a collision-limit estimate on ωB97M-V//PBE0-D3(BJ) run on gas-phase reaction MnCp(CO)2(CNMe) → MnCp(CO)2 + CNMe, CNMe: methyl isocyanide (remark: not checked against measurements; unsure, as CCSD(T) disagrees; a ground state's spin is unsure) finished: log10 of the upper-bound first-order rate constant (s⁻¹) in the high-pressure limit at 200 °C = -0.2, log10 of the upper-bound first-order rate constant (s⁻¹) in the high-pressure limit at 300 °C = 3.2, log10 of the upper-bound first-order rate constant (s⁻¹) in the high-pressure limit at 400 °C = 5.6
HSE06 on r2SCAN geometries run on In-Ga-Zn oxide (amorphous, 1:2:1 metal atomic ratio), In atom (bonded to 6 O; 2.91 Å from the defect) at interstitial H (charge +1; as a hydroxyl; nearest metals In at 2.7 Å, Ga at 2.9 Å, In at 2.9 Å, Ga at 3.2 Å and Ga at 3.3 Å) (remark: such values missed their lab check, which had only other elements; a learned potential made the glass; includes a lasting rearrangement of the glass) finished: ¹¹⁵In quadrupole coupling C_Q (eQV_zz/h) = -157 MHz